Computed values

## monoclinic YScAl₂N₄ (space group C2/m, monoclinic)
r²SCAN results
ρ: 4.721 g/cm3
⟨d_NN⟩: 2.105 Å
cell parameter a: 10.18 Å
b-axis length: 3.084 Å
length of lattice vector c: 5.532 Å
cell angle beta (conventional cell): 98.81 degrees

## rhombohedral Ge₃Sn (space group R3m, rhombohedral)
PBEsol results
ρ: 5.431 g/cm3
⟨d_NN⟩: 2.507 Å
cell parameter a: 4.171 Å
length of lattice vector c: 20.49 Å
average distance from the Sn site to its 4 nearest neighbors: 2.608 Å

## MgZn2S3 (space group R3m)
PBEsol results
ρ: 3.435 g/cm3
⟨d_NN⟩: 2.337 Å
cell parameter a: 3.845 Å
length of lattice vector c: 28.46 Å
average distance from the Mg site to its 4 nearest neighbors: 2.408 Å

## orthorhombic LaAgPt₂Al₂ (space group Cccm, orthorhombic)
r²SCAN results
ρ: 10.16 g/cm3
⟨d_NN⟩: 2.691 Å
cell parameter a: 5.796 Å
b-axis length: 9.705 Å
length of lattice vector c: 8.030 Å
average bond length from Ag to its 8 closest atoms: 2.745 Å

## trigonal NbSnSSe₃ (space group P3m1, trigonal)
rVV10 results
ρ: 5.622 g/cm3
⟨d_NN⟩: 2.679 Å
cell parameter a: 3.632 Å
length of lattice vector c: 12.43 Å
average distance from the Nb site to its 6 nearest neighbors: 2.617 Å

## CdHgS2 (space group P3m1), 3 + 3 superlattice
r²SCAN results
ρ: 6.085 g/cm3
⟨d_NN⟩: 2.554 Å
cell parameter a: 4.180 Å
length of lattice vector c: 20.40 Å
average bond length from Cd to its 4 closest atoms: 2.549 Å
average bond length from Hg to its 4 closest atoms: 2.564 Å

## Sc2Fe2Al (space group Immm)
PBEsol results
ρ: 4.866 g/cm3
⟨d_NN⟩: 2.443 Å
cell parameter a: 3.974 Å
b-axis length: 5.112 Å
length of lattice vector c: 7.679 Å
average distance from the Fe site to its 10 nearest neighbors: 2.649 Å

## orthorhombic Pt₂IrZn (space group Cmmm, orthorhombic)
r²SCAN results
ρ: 18.55 g/cm3
⟨d_NN⟩: 2.728 Å
cell parameter a: 5.538 Å
b-axis length: 7.630 Å
length of lattice vector c: 2.745 Å
average distance from the Ir site to its 12 nearest neighbors: 2.737 Å

## rhombohedral NaAgF₆ (space group R-3, rhombohedral)
r²SCAN results
ρ: 3.666 g/cm3
⟨d_NN⟩: 1.943 Å

## monoclinic strontium gallate (space group C2, monoclinic)
r²SCAN results
ρ: 4.753 g/cm3
⟨d_NN⟩: 1.929 Å
cell parameter a: 9.120 Å
b-axis length: 5.237 Å
length of lattice vector c: 8.529 Å
cell angle beta (conventional cell): 93.28 degrees

## monoclinic ScHfTi₂C₄ (space group P2/m, monoclinic)
r²SCAN results
ρ: 6.741 g/cm3
⟨d_NN⟩: 2.218 Å
cell parameter a: 5.495 Å
b-axis length: 3.172 Å
length of lattice vector c: 5.503 Å
cell angle beta (conventional cell): 109.5 degrees

## tetragonal NaBeSb (space group P4/nmm, tetragonal)
r²SCAN results
ρ: 3.984 g/cm3
⟨d_NN⟩: 2.761 Å
cell parameter a: 4.208 Å
length of lattice vector c: 7.237 Å
average distance from the Sb site to its 4 nearest neighbors: 2.568 Å
experimental value: NaBeSb (Ni2In type, P63/mmc): density 3.71 g/cm³ (directly measured density)